Relaxed structures from a DFT study of the reaction Si-O + HCl → Si-Cl + H-O of one molecule with one Si-O bond in borophosphosilicate glass with three B and two P to 14 Si (modelled as Si28B6P4O75)

They can include metastable forms, forms that only their symmetry keeps from distorting, and reference structures, such as a clean host or a free molecule. Many lattices were held, and may come from another functional. Learned potentials proposed many of the starting structures, and made any amorphous part.

A cell of the film after the reaction (6 B, 1 Cl, 1 H, 75 O, 4 P and 28 Si atoms), relaxed in r2SCAN+rVV10:
115
Lattice="11.5217 0.0742 -0.0318 0.0749 11.6752 -0.374 -0.0308 -0.3733 11.58" pbc="T T T"
O 1.812 0.331 0.122
O 4.322 7.52 0.123
O 1.884 3.375 0.15
Si 8.619 8.023 0.169
Si 7.063 0.475 0.33
Si 3.481 3.594 0.327
O 1.909 6.654 0.316
O 3.689 10.195 0.262
O 6.253 10.825 0.3
Si 0.31 0.731 0.521
O 3.844 5.128 0.709
O 9.277 9.406 0.658
P 3.413 6.623 0.814
O 8.552 0.286 0.912
O 10.166 5.27 0.945
O 11.143 11.279 0.865
O 6.32 1.712 1.088
Si 4.936 10.542 1.214
Si 9.606 10.875 1.214
B 1.069 3.214 1.252
O 0.313 2.09 1.4
O 8.322 7.094 1.471
O 3.933 2.739 1.615
Cl 7.68 4.235 2.005
Si 9.024 5.728 2.001
Si 5.087 1.762 2.136
O 1.095 4.161 2.228
O 4.505 0.277 2.344
O 3.262 6.854 2.364
O 5.234 9.494 2.409
O 9.428 10.942 2.817
O 9.786 5.988 3.368
O 5.539 2.334 3.592
O 5.328 5.684 3.618
Si 3.799 6.078 3.705
Si 1.469 4.081 3.795
B 5.154 9.632 3.774
O 2.89 4.796 4.009
O 11.363 0.692 4.113
Si 10.322 11.262 4.12
O 1.672 2.534 4.207
O 3.965 10.023 4.356
B 6.45 5.742 4.477
O 7.113 6.953 4.477
O 6.242 9.422 4.565
O 11.056 9.913 4.64
O 0.341 4.825 4.668
Si 10.561 5.858 4.76
O 7.089 4.651 4.932
Si 1.01 1.31 5.012
O 3.547 7.116 4.987
O 7.075 1.128 5.068
P 5.692 1.844 5.058
O 8.762 8.829 5.136
O 4.664 0.721 5.229
O 11.017 7.341 5.218
Si 7.235 8.337 5.247
O 2.108 0.189 5.348
Si 3.638 11.289 5.296
H 6.466 4.045 5.403
Si 10.326 8.764 5.518
O 9.341 0.13 5.718
O 9.559 5.248 5.827
O 5.557 2.907 6.055
Si 8.241 1.18 6.24
O 8.827 2.669 6.266
O 5.331 5.886 6.307
O 0.356 1.898 6.36
P 4.142 6.746 6.389
O 6.895 8.254 6.843
Si 9.248 4.098 6.893
O 3.758 11.039 6.883
O 4.49 8.093 7.084
O 10.503 9.093 7.09
O 2.98 6.062 7.173
O 1.808 3.74 7.536
O 7.569 0.642 7.594
Si 0.441 2.906 7.606
B 5.822 8.071 7.648
O 10.687 3.934 7.653
O 8.111 4.662 7.866
Si 2.912 4.736 8.146
O 5.989 10.648 8.229
O 4.307 3.989 8.315
Si 10.24 10.035 8.351
O 10.931 -0.199 8.463
O 4.832 1.373 8.537
Si 7.436 11.368 8.51
Si 4.5 -0.212 8.587
O 8.672 10.311 8.636
O 0.469 1.925 8.938
O 9.451 1.779 9.003
O 5.889 7.821 8.962
Si 5.019 2.835 9.198
P 10.733 1.138 9.268
Si 7.574 4.494 9.371
O 6.555 3.242 9.462
O 3.704 11.119 9.523
O 2.452 5.271 9.59
O 10.984 9.37 9.618
O 0.737 7.317 9.712
O 6.795 5.828 9.836
B 0.675 8.668 9.803
B 6.654 7.184 9.897
O 1.821 9.357 10.019
O 7.142 0.402 10.329
O 8.893 4.309 10.303
O 0.007 4.954 10.413
Si 1.261 5.972 10.4
O 4.234 2.75 10.613
O 10.918 0.743 10.742
Si 2.775 10.47 10.666
O 9.635 6.817 10.812
Si 10.03 5.24 10.95
O 7.272 7.936 10.859

A cell of the film with the gas or its products, at a minimum along the reaction's path (6 B, 1 Cl, 1 H, 75 O, 4 P and 28 Si atoms), relaxed in r2SCAN+rVV10:
115
Lattice="11.586 -0.1033 0.2494 -0.1051 11.793 0.2544 0.2481 0.2535 11.7058" pbc="T T T"
Si 7.294 2.321 0.448
O -0.064 9.665 0.436
O 8.406 1.127 0.46
Cl 4.05 3.829 0.522
Si 1.811 7.033 0.743
O 2.111 8.648 0.839
O 1.828 11.125 0.836
O 0.245 6.732 0.909
O 5.929 1.643 1.03
H 3.525 4.916 0.979
O 9.531 7.957 1.028
Si 5.396 10.286 1.227
O 6.993 10.606 1.271
O 7.746 3.557 1.365
B 5.928 7.637 1.378
O 5.155 8.745 1.635
O 0.067 0.953 1.7
O 9.55 5.411 1.799
Si 10.351 6.781 1.786
Si 1.434 0.13 1.921
O 2.687 6.303 1.913
O 2.595 1.175 2.244
O 4.743 11.278 2.331
Si 5.524 0.933 2.426
Si 8.908 4.05 2.373
O 6.138 6.779 2.42
O 9.989 2.853 2.452
Si 10.502 1.407 2.934
O 9.353 0.248 2.989
O 6.824 0.801 3.343
B 3.183 1.768 3.311
O 4.541 1.838 3.335
O 10.604 7.325 3.327
O 1.103 10.844 3.351
Si 2.697 6.302 3.553
O 8.239 4.35 3.807
O 1.365 7.19 3.939
Si 8.123 0.206 4.043
Si 5.68 7.083 3.962
O 4.059 6.967 4.085
O 2.538 4.857 4.203
O 2.47 2.29 4.341
P 11.446 6.607 4.437
O 6.076 8.563 4.429
O 10.994 1.577 4.492
O 11.265 5.163 4.486
B 1.5 10.575 4.624
O 7.755 10.506 4.84
O 6.469 6.037 4.887
O 2.748 10.937 5.044
Si 2.795 3.62 5.206
Si 7.515 4.837 5.154
O 8.514 1.19 5.273
O 0.595 9.955 5.434
Si 6.514 9.694 5.478
O 4.329 3.733 5.692
O 11.068 7.405 5.707
O 5.287 10.732 5.706
Si 9.985 1.64 5.763
O 6.699 3.601 5.786
B 5.478 3.157 6.177
O 8.641 5.3 6.243
Si 0.276 8.651 6.31
Si 3.78 10.774 6.291
O 9.97 3.059 6.49
O 1.797 3.575 6.482
O 10.461 0.528 6.866
O 1.637 8.008 6.86
O 6.962 9.005 6.871
O 3.684 0.222 7.033
O 5.45 2.129 7.065
O 3.548 9.402 7.093
Si 9.408 4.33 7.301
B 2.738 8.428 7.561
O 10.833 8.896 7.717
O 0.865 1.39 7.795
Si 1.693 2.798 7.899
Si 4.336 1.378 7.96
O 10.722 5.042 7.995
P 10.988 0.793 8.323
O 3.151 2.379 8.423
O 8.346 3.927 8.435
Si 7.234 9.336 8.426
O 8.671 10.072 8.598
O 3.07 7.796 8.708
O 0.865 3.726 8.933
O 1.02 6.154 8.939
Si 10.216 9.744 8.912
O 6.029 10.28 8.946
O 5.785 4.424 8.98
O 3.531 5.244 9.059
O 11.066 11.129 9.102
O 10.183 1.661 9.168
O 5.053 0.797 9.274
P 11.545 4.899 9.333
O 7.3 7.992 9.305
B 4.866 5.356 9.37
Si 2.537 6.477 9.454
Si 7.305 4.249 9.605
O 5.244 6.497 10.045
Si 5.828 11.386 10.112
O 10.405 8.886 10.269
O 1.981 10.122 10.325
O 7.675 5.641 10.364
Si 6.757 6.966 10.419
O 10.763 4.928 10.555
O 7.32 11.834 10.562
O 7.246 3.046 10.655
O 2.54 6.699 11.048
O 5.089 10.787 11.431
P 1.687 10.096 11.747
Si 10.315 9.409 11.791
O 9.485 10.772 11.777
O 6.724 7.683 11.857
Si 8.18 11.682 11.927

A cell of the film with the gas or its products, at a minimum along the reaction's path (6 B, 1 Cl, 1 H, 75 O, 4 P and 28 Si atoms), relaxed in r2SCAN+rVV10:
115
Lattice="11.586 -0.1033 0.2494 -0.1051 11.793 0.2544 0.2481 0.2535 11.7058" pbc="T T T"
Si 2.018 7.32 0.325
O 8.481 1.133 0.414
O 2.283 8.936 0.431
Si 7.419 2.369 0.465
O 1.765 11.345 0.616
O 3.378 6.797 1.021
O 0.621 6.883 1.019
O 9.813 7.886 0.972
H 3.512 5.843 1.074
O 6.073 1.824 1.205
O 8.013 3.644 1.232
Si 5.449 10.374 1.309
B 5.901 7.703 1.385
O 7.03 10.739 1.386
O 5.244 8.848 1.748
Si 1.483 0.196 1.81
O 9.953 5.331 1.778
Si 10.666 6.764 1.759
O 11.607 0.763 1.986
O 2.57 1.327 2.148
Si 9.102 4.075 2.346
Cl 2.263 4.518 2.327
O 6.088 6.766 2.364
O 4.776 11.41 2.36
Si 5.584 1.036 2.531
O 10.039 2.781 2.559
O 9.27 0.179 2.99
Si 10.465 1.295 2.987
O 1.377 10.827 3.177
B 3.145 1.86 3.265
O 4.503 1.921 3.344
O 10.708 7.302 3.323
O 6.815 0.854 3.55
O 8.284 4.426 3.692
Si 2.552 5.789 3.923
O 3.995 6.461 3.935
O 1.393 6.945 3.935
Si 5.553 6.912 3.902
O 2.396 2.323 4.301
Si 7.967 11.792 4.328
O 10.956 1.383 4.546
P 11.433 6.558 4.487
O 5.626 8.413 4.48
B 1.501 10.652 4.521
O 11.117 5.143 4.619
O 7.535 10.25 4.583
O 6.476 5.983 4.827
Si 7.518 4.771 5.062
O 2.319 4.87 5.206
O 0.466 10.023 5.16
O 2.614 11.097 5.173
Si 6.274 9.587 5.365
O 8.617 0.616 5.478
Si 2.715 3.337 5.519
O 6.666 3.5 5.596
O 5.202 10.792 5.581
O 11.11 7.452 5.714
Si 9.992 1.391 5.849
O 4.291 3.416 5.822
B 5.546 3.057 6.232
O 8.594 5.193 6.21
Si 0.28 8.807 6.193
Si 3.762 10.95 6.304
O 9.649 2.842 6.403
O 1.737 2.88 6.706
O 1.706 8.273 6.665
O 6.707 8.941 6.784
O 3.825 0.436 7.018
O 10.805 0.56 6.999
Si 9.329 4.172 7.244
O 3.591 9.62 7.185
O 5.662 2.236 7.313
B 2.849 8.517 7.363
O 10.947 9.107 7.674
O 10.768 4.714 7.819
Si 4.49 1.44 8.111
O 3.296 7.566 8.217
Si 1.741 2.534 8.27
Si 7.084 9.235 8.32
O 8.553 9.92 8.329
O 1.127 6.007 8.367
P 10.957 0.786 8.548
O 0.9 1.152 8.496
O 8.311 3.974 8.464
O 3.263 2.315 8.732
Si 10.055 9.719 8.841
O 5.989 10.227 8.966
O 10.075 1.788 9.13
O 0.911 3.681 9.067
O 5.766 4.441 9.066
P 11.623 4.878 9.119
Si 2.518 6.466 9.091
O 3.506 5.177 9.159
O 7.143 7.896 9.211
O 10.69 11.136 9.348
O 5.219 0.779 9.364
B 4.83 5.337 9.479
Si 7.297 4.273 9.655
O 2.171 10.559 10.008
O 5.166 6.447 10.221
O 10.127 8.814 10.175
Si 5.929 11.313 10.158
O 10.903 5.258 10.323
O 7.637 5.662 10.441
Si 6.696 6.978 10.461
O 2.133 7.09 10.51
O 7.463 11.654 10.573
O 7.252 3.046 10.683
P 1.793 10.358 11.398
O 5.171 10.8 11.496
Si 10.373 9.362 11.677
O 0.312 9.949 11.652
O 6.699 7.811 11.84
O 9.538 10.693 11.957
Si 8.265 11.653 11.986

A cell of the film after the reaction (6 B, 1 Cl, 1 H, 75 O, 4 P and 28 Si atoms), relaxed in r2SCAN+rVV10:
115
Lattice="11.586 -0.1033 0.2494 -0.1051 11.793 0.2544 0.2481 0.2535 11.7058" pbc="T T T"
Si 2.018 7.325 0.314
O 8.483 1.129 0.392
Si 7.42 2.365 0.466
O 2.242 8.941 0.458
O 1.773 11.358 0.602
O 9.861 7.927 0.945
H 3.558 5.869 1.005
O 0.627 6.846 0.991
O 3.383 6.818 1.011
O 6.08 1.812 1.213
O 8.011 3.643 1.235
B 5.948 7.712 1.393
Si 5.468 10.378 1.354
O 7.056 10.728 1.381
O 0.043 0.89 1.716
Si 1.49 0.195 1.801
O 9.909 5.384 1.79
Si 10.678 6.789 1.753
O 5.276 8.843 1.77
O 2.596 1.298 2.166
Si 9.104 4.09 2.341
Cl 2.373 4.493 2.292
O 6.171 6.784 2.374
O 4.825 11.4 2.433
O 10.074 2.813 2.513
Si 5.608 1.05 2.561
O 9.291 0.213 2.979
Si 10.486 1.33 2.959
O 1.345 10.811 3.155
B 3.158 1.852 3.28
O 10.774 7.334 3.319
O 4.516 1.931 3.361
O 6.851 0.908 3.57
O 8.299 4.386 3.709
Si 2.632 5.783 3.874
O 4.065 6.47 3.912
O 1.478 6.945 3.873
Si 5.618 6.929 3.908
Si 8.103 0.032 4.073
O 2.402 2.324 4.307
P 11.524 6.552 4.448
O 10.981 1.431 4.515
O 11.197 5.135 4.536
O 5.688 8.421 4.504
B 1.498 10.635 4.497
O 7.549 10.29 4.583
O 6.52 5.984 4.835
Si 7.536 4.756 5.076
O 0.5 9.961 5.143
O 2.602 11.126 5.133
O 2.372 4.886 5.169
Si 6.291 9.631 5.373
O 8.661 0.635 5.477
Si 2.722 3.349 5.516
O 5.198 10.826 5.548
O 6.67 3.5 5.627
O 11.258 7.378 5.729
Si 10.037 1.414 5.83
O 4.293 3.396 5.851
B 5.551 3.034 6.249
O 8.617 5.185 6.218
Si 0.174 8.837 6.24
Si 3.749 10.946 6.263
O 9.69 2.85 6.416
O 1.711 2.932 6.693
O 6.716 9.04 6.818
O 10.876 0.571 6.948
O 3.799 0.394 7.027
O 3.591 9.553 7.042
O 1.444 8.532 7.148
O 5.666 2.182 7.307
Si 9.343 4.169 7.258
O 10.539 9.118 7.44
B 2.768 8.577 7.454
O 10.767 4.727 7.843
Si 4.466 1.421 8.1
O 3.299 7.543 8.154
Si 1.733 2.551 8.251
O 1.141 5.987 8.372
Si 7.003 9.282 8.381
P 10.999 0.738 8.506
O 0.929 1.147 8.478
O 8.322 3.95 8.474
O 8.419 10.053 8.525
O 3.26 2.344 8.688
Si 9.957 9.722 8.799
O 5.777 4.449 9.047
O 5.85 10.193 9.048
O 10.072 1.681 9.117
O 0.891 3.665 9.079
P 11.628 4.88 9.138
Si 2.53 6.47 9.077
O 3.514 5.179 9.158
O 7.103 7.896 9.197
O 10.788 11.059 9.238
O 5.137 0.78 9.393
B 4.837 5.333 9.481
Si 7.301 4.274 9.653
O 2.28 10.555 10.01
O 10.161 8.78 10.1
O 5.168 6.426 10.25
Si 5.837 11.32 10.207
O 10.922 5.27 10.345
O 7.65 5.671 10.423
Si 6.696 6.977 10.46
O 2.162 7.128 10.486
O 7.37 11.696 10.584
O 7.237 3.059 10.692
P 1.819 10.373 11.378
O 0.315 10.01 11.548
Si 10.39 9.369 11.597
O 5.117 10.833 11.573
O 6.716 7.818 11.836
O 9.506 10.682 11.825
Si 8.246 11.656 11.947

A cell of the film with the gas or its products, at a minimum along the reaction's path (6 B, 1 Cl, 1 H, 75 O, 4 P and 28 Si atoms), relaxed in r2SCAN+rVV10:
115
Lattice="11.5217 0.0742 -0.0318 0.0749 11.6752 -0.374 -0.0308 -0.3733 11.58" pbc="T T T"
O 6.251 11.008 0.206
Si 7.095 0.652 0.31
O 1.899 3.343 0.275
O 4.148 7.636 0.254
Si 8.457 8.037 0.336
O 3.695 10.363 0.313
Si 3.49 3.607 0.393
O 1.809 6.575 0.396
Si 0.276 0.708 0.491
O 3.845 5.181 0.588
O 9.088 9.495 0.558
O 11.088 11.236 0.78
O 8.561 0.419 0.928
P 3.309 6.622 0.863
O 6.393 1.902 1.089
O 9.426 4.999 1.148
Si 4.992 10.711 1.188
Si 9.54 10.909 1.159
B 1.088 3.131 1.367
O 0.431 1.949 1.52
O 4.006 2.893 1.74
O 8.185 7.307 1.764
Si 5.204 1.925 2.192
O 1.004 4.099 2.324
Si 8.777 5.894 2.333
O 5.403 9.632 2.331
O 4.629 0.429 2.373
O 3.157 6.726 2.432
O 9.373 10.909 2.76
O 7.513 5.126 3.001
O 9.972 6.207 3.365
O 5.249 5.518 3.464
O 5.706 2.485 3.631
B 6.558 5.819 3.697
B 5.293 9.757 3.692
Si 3.74 5.955 3.752
Si 1.394 4.003 3.892
O 2.842 4.68 4.102
Si 10.27 11.112 4.079
O 11.345 0.529 4.157
O 4.159 10.296 4.23
O 1.566 2.453 4.28
O 6.931 6.84 4.512
O 6.306 9.367 4.518
O 10.942 9.693 4.487
O 0.282 4.764 4.772
Si 10.516 5.821 4.829
O 3.599 6.977 5.041
O 6.948 0.96 5.091
Si 0.951 1.193 5.068
P 5.759 1.996 5.114
Si 7.172 8.231 5.246
O 4.473 1.136 5.286
O 8.731 8.596 5.269
Si 3.72 11.451 5.258
O 2.098 0.122 5.406
O 10.975 7.212 5.529
O 9.313 5.066 5.592
Si 10.313 8.686 5.591
O 9.261 -0.057 5.676
O 8.844 2.511 6.123
O 5.913 3.048 6.102
Si 8.194 1.045 6.178
O 0.268 1.749 6.419
O 5.298 5.738 6.501
P 4.13 6.608 6.484
Si 9.144 3.964 6.771
O 6.805 8.159 6.846
O 3.947 11.01 6.785
O 10.613 9.369 7.016
O 4.426 8.006 7.135
O 2.897 6.03 7.26
O 1.723 3.708 7.39
Si 0.354 2.89 7.543
O 10.614 3.947 7.483
O 7.577 0.599 7.585
H 8.175 7.483 7.624
B 5.733 8.014 7.688
O 7.987 4.442 7.756
Si 2.729 4.679 8.186
Si 4.595 11.392 8.212
Cl 9.22 7.13 8.331
O 6.039 10.645 8.34
O 4.105 3.92 8.442
Si 10.308 10.119 8.39
Si 7.478 11.4 8.549
O 10.972 -0.086 8.624
O 4.745 1.319 8.593
O 8.733 10.363 8.696
O 9.393 1.853 8.977
O 0.391 2.088 8.987
O 5.877 7.873 9.009
P 10.679 1.273 9.339
Si 4.911 2.78 9.254
Si 7.472 4.436 9.277
O 3.617 10.905 9.396
O 6.439 3.211 9.461
O 2.079 5.11 9.596
O 11.081 9.412 9.612
O 6.677 5.779 9.702
B 6.574 7.12 9.918
O 0.482 7.193 9.888
B 0.646 8.546 9.911
O 8.768 4.309 10.239
O 1.873 9.064 10.2
O 7.208 0.543 10.31
Si 1.019 5.837 10.563
Si 2.738 10.359 10.631
O 4.206 2.639 10.709
O 10.821 1.004 10.85
O 11.306 4.912 10.838
O 7.103 7.758 11.004
Si 9.74 5.117 11.218
O 9.523 6.724 11.185
O 1.653 -0.134 11.473

A cell of the film with the gas or its products, at a minimum along the reaction's path (6 B, 1 Cl, 1 H, 75 O, 4 P and 28 Si atoms), relaxed in r2SCAN+rVV10:
115
Lattice="11.5217 0.0742 -0.0318 0.0749 11.6752 -0.374 -0.0308 -0.3733 11.58" pbc="T T T"
O 6.273 11.184 0.157
O 2.026 3.368 0.251
Si 8.458 8.136 0.29
O 3.717 10.555 0.267
Si 0.223 0.778 0.446
Si 7.194 0.784 0.361
Si 3.591 3.746 0.434
O 1.727 6.578 0.507
O 3.969 7.831 0.462
O 9.126 9.583 0.497
O 3.856 5.337 0.612
O 11.116 11.324 0.839
O 9.284 5.071 1.023
P 3.217 6.711 0.988
O 8.579 0.485 1.13
O 6.496 2.053 1.119
Si 5.018 10.878 1.136
Si 9.586 10.93 1.223
B 1.147 3.196 1.292
O 0.345 2.1 1.369
O 8.228 7.427 1.74
O 4.12 3.081 1.806
Si 5.297 2.07 2.203
O 5.424 9.777 2.247
O 1.141 4.121 2.293
Si 8.751 5.972 2.261
O 4.683 0.587 2.358
O 3.057 6.691 2.559
O 9.494 10.741 2.82
O 7.48 5.263 2.974
O 9.995 6.173 3.275
O 5.226 5.534 3.511
B 5.431 9.866 3.612
O 5.835 2.571 3.669
B 6.527 5.897 3.726
Si 3.716 5.93 3.847
Si 1.439 3.947 3.871
O 1.56 2.375 4.199
O 2.868 4.618 4.212
Si 10.344 10.96 4.166
O 11.404 0.396 4.252
O 6.499 9.408 4.305
O 4.359 10.43 4.256
O 6.851 6.861 4.618
O 0.281 4.681 4.707
Si 10.513 5.734 4.734
O 11.019 9.582 4.678
O 6.954 0.918 5.108
Si 1.01 1.145 5.079
P 5.85 2.022 5.113
O 3.594 6.95 5.131
O 4.501 1.306 5.32
Si 7.167 8.295 5.26
O 8.749 8.527 5.283
O 9.337 11.459 5.342
O 2.209 0.139 5.448
O 9.313 4.89 5.415
O 10.938 7.063 5.551
Si 3.772 -0.136 5.659
Si 10.297 8.537 5.7
O 8.918 2.361 6.007
O 6.066 3.079 6.114
Si 8.232 0.916 6.183
O 0.337 1.757 6.409
Si 9.191 3.834 6.616
P 4.1 6.638 6.595
O 5.279 5.776 6.664
O 6.641 8.484 6.771
O 4.145 11.134 6.802
H 6.957 3.664 6.942
O 4.341 8.047 7.212
O 10.531 9.093 7.194
O 2.846 6.066 7.338
O 1.656 3.772 7.467
O 10.56 3.877 7.463
O 7.797 4.116 7.472
O 7.539 0.55 7.576
Si 0.347 2.87 7.561
B 5.69 8.176 7.678
Cl 8.756 6.561 8.139
Si 2.677 4.724 8.265
O 4.045 3.948 8.466
Si 10.295 10.034 8.457
O 11.02 -0.206 8.558
O 6.061 10.774 8.572
Si 4.583 -0.143 8.657
O 4.836 1.451 8.672
O 9.422 1.73 8.788
O 8.745 10.381 8.755
Si 7.461 -0.206 9.009
O 0.389 2.015 8.975
O 5.892 8.027 8.99
Si 7.517 4.768 9.094
P 10.684 1.162 9.247
Si 4.99 2.937 9.296
O 6.478 3.48 9.329
O 3.549 11.053 9.346
O 2.077 5.139 9.697
O 11.053 9.422 9.735
O 6.561 5.905 9.789
B 6.55 7.27 9.911
O 8.788 4.379 10.047
O 0.538 7.247 9.957
B 0.662 8.598 9.982
O 1.879 9.167 10.207
O 7.417 0.683 10.374
Si 0.997 5.875 10.636
Si 2.719 10.487 10.603
O 10.715 0.899 10.767
O 4.391 2.801 10.795
O 11.268 4.958 10.851
O 7.08 7.909 11.003
Si 9.676 5.192 11.107
O 9.472 6.802 11.094
O 1.616 -0.024 11.444

A cell of the film after the reaction (6 B, 1 Cl, 1 H, 75 O, 4 P and 28 Si atoms), relaxed in r2SCAN+rVV10:
115
Lattice="11.5217 0.0742 -0.0318 0.0749 11.6752 -0.374 -0.0308 -0.3733 11.58" pbc="T T T"
O 6.232 11.192 0.15
O 2.021 3.368 0.258
Si 8.462 8.119 0.291
O 3.674 10.566 0.305
Si 0.206 0.783 0.444
Si 7.171 0.78 0.363
Si 3.587 3.747 0.437
O 3.977 7.83 0.434
O 1.73 6.585 0.488
O 9.117 9.57 0.508
O 3.855 5.338 0.605
O 11.097 11.327 0.831
O 9.301 5.057 1.028
P 3.22 6.717 0.969
O 8.551 0.467 1.134
O 6.487 2.051 1.132
Si 4.992 10.886 1.15
Si 9.572 10.923 1.226
B 1.141 3.196 1.297
O 0.343 2.098 1.377
O 8.222 7.405 1.737
O 4.115 3.088 1.811
Si 5.288 2.076 2.217
O 1.127 4.125 2.296
Si 8.755 5.955 2.262
O 5.41 9.782 2.252
O 4.674 0.594 2.379
O 3.059 6.71 2.541
O 9.493 10.744 2.824
O 7.484 5.244 2.974
O 9.997 6.168 3.278
O 5.228 5.556 3.491
B 5.437 9.87 3.617
O 5.816 2.581 3.686
B 6.533 5.898 3.713
Si 3.718 5.948 3.828
Si 1.441 3.958 3.871
O 11.408 0.409 4.242
O 1.569 2.388 4.207
O 2.872 4.634 4.192
Si 10.349 10.972 4.165
O 6.517 9.416 4.293
O 4.372 10.431 4.277
O 6.869 6.867 4.596
O 0.288 4.69 4.716
Si 10.52 5.743 4.739
O 11.029 9.598 4.68
O 6.966 0.935 5.108
Si 1.014 1.152 5.076
P 5.853 2.028 5.128
O 3.59 6.963 5.115
Si 7.18 8.298 5.245
O 8.76 8.535 5.276
O 9.348 11.475 5.344
O 2.212 0.143 5.438
O 4.512 1.304 5.354
O 9.32 4.906 5.429
O 10.951 7.077 5.545
Si 3.771 -0.137 5.673
Si 10.307 8.549 5.698
O 8.922 2.376 6.016
O 6.07 3.084 6.131
Si 8.24 0.928 6.189
O 0.337 1.752 6.41
Si 9.198 3.848 6.628
O 5.28 5.766 6.62
P 4.104 6.632 6.574
O 6.646 8.476 6.756
O 4.114 11.126 6.82
H 6.956 3.664 6.94
O 4.35 8.032 7.208
O 10.535 9.106 7.192
O 2.853 6.052 7.318
O 1.674 3.752 7.463
O 10.573 3.883 7.468
O 7.799 4.124 7.479
O 7.537 0.553 7.575
Si 0.354 2.866 7.562
B 5.7 8.167 7.666
Cl 8.784 6.564 8.154
Si 2.691 4.716 8.255
O 4.064 3.95 8.465
Si 10.292 10.034 8.463
O 11.02 -0.205 8.579
O 6.058 10.769 8.562
Si 4.573 -0.154 8.669
O 4.822 1.441 8.681
O 9.42 1.733 8.778
O 8.741 10.385 8.755
Si 7.455 -0.206 9.008
O 0.387 2.016 8.979
O 5.912 8.022 8.977
Si 7.519 4.746 9.103
P 10.677 1.169 9.252
Si 4.992 2.926 9.301
O 6.486 3.453 9.34
O 3.556 11.036 9.371
O 2.085 5.134 9.684
O 11.042 9.412 9.739
O 6.554 5.889 9.765
O 0.537 7.238 9.933
B 6.561 7.255 9.894
B 0.653 8.589 9.979
O 8.79 4.37 10.058
O 1.867 9.159 10.221
O 7.403 0.678 10.377
Si 1.001 5.87 10.619
Si 2.7 10.484 10.616
O 10.694 0.925 10.775
O 4.384 2.797 10.797
O 11.278 4.946 10.841
O 7.092 7.882 10.991
Si 9.689 5.182 11.111
O 9.491 6.792 11.107
O 1.589 -0.022 11.424

A cell of the film with the gas or its products, at a minimum along the reaction's path (6 B, 1 Cl, 1 H, 75 O, 4 P and 28 Si atoms), relaxed in r2SCAN+rVV10:
115
Lattice="11.5217 0.0742 -0.0318 0.0749 11.6752 -0.374 -0.0308 -0.3733 11.58" pbc="T T T"
O 2.008 3.38 0.219
Si 8.501 8.161 0.247
O 3.863 10.462 0.234
O 4.206 7.723 0.343
O 6.396 11.099 0.293
Si 7.215 0.758 0.409
Si 3.596 3.668 0.365
O 1.878 6.624 0.372
Si 0.318 0.767 0.484
O 3.931 5.252 0.493
O 9.168 9.606 0.46
O 11.156 11.321 0.83
P 3.368 6.663 0.865
O 8.653 0.523 1.097
O 9.493 5.161 1.097
O 6.489 2.006 1.163
Si 5.087 10.805 1.199
Si 9.627 10.948 1.212
B 1.165 3.21 1.294
O 0.406 2.088 1.415
O 4.091 2.997 1.744
O 8.292 7.454 1.696
Si 5.269 2.017 2.229
O 1.145 4.159 2.273
Si 8.849 6.042 2.291
O 4.685 0.519 2.381
O 3.189 6.647 2.429
Cl 1.636 9.469 2.416
O 5.441 9.715 2.353
O 9.504 10.745 2.808
O 7.582 5.276 2.947
O 10.038 6.313 3.344
H 2.598 9.646 3.26
O 5.316 5.514 3.458
O 5.756 2.56 3.683
B 6.606 5.896 3.681
B 5.337 9.82 3.712
Si 3.802 5.922 3.754
Si 1.469 4.012 3.851
O 2.929 4.636 4.142
O 11.37 0.502 4.174
O 1.571 2.446 4.209
O 4.174 10.348 4.241
Si 10.317 11.08 4.161
O 6.916 6.905 4.529
O 6.333 9.431 4.545
O 0.358 4.81 4.701
Si 10.574 5.836 4.785
O 11.002 9.749 4.785
Si 0.975 1.206 5.043
O 3.644 6.986 5.007
O 6.933 1.002 5.174
P 5.77 2.063 5.163
O 4.465 1.217 5.281
Si 7.179 8.28 5.298
O 8.745 8.61 5.253
O 2.129 0.157 5.446
O 9.388 5.006 5.491
O 10.965 7.182 5.603
Si 3.685 -0.159 5.657
O 9.25 -0.011 5.672
Si 10.284 8.644 5.724
Si 8.198 1.062 6.242
O 8.819 2.54 6.217
O 5.911 3.104 6.164
O 0.279 1.803 6.367
O 5.325 5.779 6.517
P 4.154 6.644 6.465
Si 9.207 4.011 6.755
O 4.062 11.067 6.789
O 6.809 8.253 6.88
O 4.423 8.048 7.101
O 2.904 6.057 7.211
O 10.419 9.103 7.263
O 1.781 3.702 7.392
Si 0.401 2.903 7.524
O 10.677 3.982 7.474
O 7.625 0.563 7.651
O 8.126 4.67 7.729
B 5.729 8.073 7.682
Si 2.757 4.725 8.163
O 10.919 -0.129 8.516
O 4.141 4.001 8.461
Si 10.275 10.098 8.501
O 6.053 10.734 8.501
Si 4.563 -0.187 8.613
O 4.818 1.41 8.561
O 0.443 2.026 8.927
O 8.726 10.376 8.874
Si 7.437 -0.226 9.042
O 9.447 1.881 8.955
O 5.804 7.933 9.014
Si 4.992 2.868 9.226
Si 7.555 4.563 9.229
P 10.712 1.237 9.274
O 6.519 3.336 9.357
O 3.573 11.053 9.361
O 2.096 5.182 9.555
O 6.82 5.925 9.679
O 11.131 9.516 9.731
B 6.592 7.25 9.897
O 0.548 7.294 9.894
B 0.709 8.643 9.97
O 8.831 4.349 10.205
O 1.936 9.159 10.242
O 7.322 0.652 10.406
Si 1.075 5.924 10.543
Si 2.803 10.461 10.647
O 4.36 2.689 10.712
O 10.873 0.902 10.767
O 11.347 5.019 10.811
O 9.479 6.821 10.995
O 7.112 7.925 10.966
Si 9.774 5.228 11.149
O 1.738 -0.05 11.563
